DFT results

Crystal; Space group; Case; Theory; Result
Ba3TlN3; P63/m, no. 176; -; r²SCAN; "mass per unit volume 6.41 g/cm^3; signed distance to the hull of all other phases (positive above) 292 meV/atom; E_coh 3.55 eV/atom"
PdRu2Zr3; P-3m1, no. 164; -; GGA-PBE; net magnetic moment μ 0.0 Bohr magnetons per atom
KBeP; P63/mmc; -; HSE06; heat of formation -0.5 eV/atom
Zn2CaP2; P-3m1, no. 164; gap: HSE06, wavelength: 589, thickness: 500; r2SCAN with independent particles and HSE06's gap; IPA optical dielectric constant 9.12
SnAl6Ga4; I4/mmm, no. 139; -; r²SCAN; net magnetic moment μ 0.0 Bohr magnetons per atom
La4Te3; I-43d, no. 220; -; a learned potential, quasi-harmonic to first order, on a structure that the potential relaxed and DFT didn't; "direction-averaged linear CTE at room temperature (MLIP) 10.8 10⁻⁶/K; linear thermal expansivity α averaged over 300–1000 K with a machine-learned force field 11.0 10⁻⁶/K; Grüneisen γ (300 K, ML potential) 1.68; constant-volume temperature derivative of pressure at room temperature from a machine-learned force field 2.20 MPa/K; αa(300 K) from a machine-learned interatomic potential 10.8 10⁻⁶/K; coefficient of thermal expansion in the b direction at room temperature calculated with a machine learning interatomic potential 10.8 10⁻⁶/K"
MgY2Te2; P4/nmm, no. 129; -; GGA-PBEsol; "mass per unit volume 5.70 g/cm^3; DOS at the Fermi level 0.44 per eV per atom"
SnCl3; R-3, no. 148; -; r2SCAN+rVV10; "top vibrational frequency ν_max at q = 0 (no LO–TO correction) 303 cm⁻¹; dominant Raman peak position (150–450 cm⁻¹ window) 303 cm⁻¹; absolute Raman efficiency of the dominant line in the 150–450 cm⁻¹ window 2238.3 10⁻⁹ per cm and steradian; total Raman dS/dΩ (non-LO modes, 150–450 cm⁻¹) 3542.5 10⁻⁹ per cm and steradian; area fraction of the most intense Raman band in the 150–450 cm⁻¹ range among all bands above 50 cm⁻¹ (excluding longitudinal modes) 55 %"